First-principles data

The etch step *HfF4 + *O + HF(g) + HF(g) → *HfF4-F + *O-H + HF(g) (HF splitting its H-F bond over HfF4 and O, with a second HF as the proton's relay) on amorphous HfO₂ with 6.7 F/nm² (reactant-state bonds at one Hf centre: r(Hf–O) = 1.96/2.03/2.03 Å, r(Hf–F) = 2.16/2.18/2.25/2.43 Å, cell area = 1.19 nm²) was studied in RPBE//r2SCAN+rVV10 (remark: not checked against measurements; one patch of a glass that a learned potential made; one site of one small amorphous model; the surface is metastable, as it has a lower form), where its co-adsorption energy of both molecules before reaction (negative if bound) equals -0.61 eV.
Within CCSD(T)//ωB97X-D3(BJ), the reaction AsOBr₂(g) + e⁻ → AsBr₂⁺(g) + O(g) + 2e⁻ (remark: not checked against measurements) is found to have a thermochemical threshold energy at 0 K of 11.75 eV.
An O atom (neighbours In at 2.11 Å (which has 5 O), Ga at 2.12 Å (5 O), Zn at 2.18 Å (5 O), In at 2.24 Å (3 O); 2.36 Å from the defect) at an O vacancy holding one H (charge -1; as H on metal; the missing O was bonded to 2 In, 1 Ga and 1 Zn; nearest metals In at 2.0 Å, In at 2.2 Å, Ga at 2.2 Å, Zn at 2.3 Å and Ga at 3.5 Å) in amorphous 1:3:2 indium-gallium-zinc oxide was studied in r2SCAN meta-GGA (remark: not checked against measurements; a learned potential made the glass; metals trap two of the electrons, and in HSE06 such forms are almost never as stable as charge +1; without the cell's charged background, about 0.2 eV higher per unit of positive charge; with the core hole its sign may differ), where its initial-state O 1s binding-energy shift (relative to its element's mean in the defect-free film) equals -0.62 eV and its initial-state O 1s binding-energy shift (relative to the same atom without the defect) equals -0.41 eV.
Within r2SCAN+rVV10, the reaction Si-N + H2 → Si-H + H-N of one molecule with one Si-N bond in silicon-rich hydrogenated amorphous silicon nitride (SiN:H) with 13% H (modelled as Si52N56H16) (at one 1.79 Å bond picked as typical, with the attacked Si bonded to 1 H, 2 N and 1 Si, and the leaving N to 3 Si at angles of 108° and 115° to the bond, in the product) (remark: the glass is a bond-switching model) is found to have a Bader charge of the attacked Si of 2.04 e, a Bader charge of the leaving N of -2.01 e, a Bader charge of the molecule's attacking H of -0.65 e and a Bader charge of the transferred H of 0.46 e.